Simulation summary

TASK on r2SCAN geometries run on Ce-doped MgZnO2 (Pmc2₁) with 3.12% of the Zn sites replaced by Ce (6.6×10²⁰ cm⁻³), ordered alloy phase, periodic dopants in the neutral charge state, undoped r2SCAN lattice vectors, spin-orbit effects omitted (remark: not checked against measurements) finished: mean energy of the majority-spin Ce d level in the conduction band (above the valence band edge) = 6.85 eV, bottom of the majority-spin Ce d level in the conduction band (above the valence band edge) = 6.77 eV, top of the majority-spin Ce d level in the conduction band (above the valence band edge) = 6.97 eV, filling of the majority-spin Ce d level in the conduction band = 0.0 %, share on Ce of the majority-spin Ce d level in the conduction band = 47 %